DFT results

transition-state theory on r²SCAN+rVV10 predicts that the reaction Ru(C6H6)(chd·H)* + H2 → RuH(C6H6)(chd·H)* + H* (with that H on an atom that held the fragment) on amorphous HfO2 with 6.7 OH per nm², carrying the product of O-H* + Ru(C6H6)(chd) → O-Ru(C6H6)(chd·H)* (1.19 nm² cell, gas at 10 Pa) (remark: not checked against measurements; a barrierless path may exist; a lower path may exist; one patch of a glass that a learned potential made; the product can fall back, so it assumes a further step that takes 1 s; with estimated vibrations) has a log10 of the net turnover frequency in s⁻¹ at 150 °C, neglecting competing reactions of -17.7, a log10 of the net turnover frequency in s⁻¹ at 250 °C, neglecting competing reactions of -15.2, a log10 of the net turnover frequency in s⁻¹ at 350 °C, neglecting competing reactions of -14.4 and a log10 of the net turnover frequency in s⁻¹ at 450 °C, neglecting competing reactions of -13.9.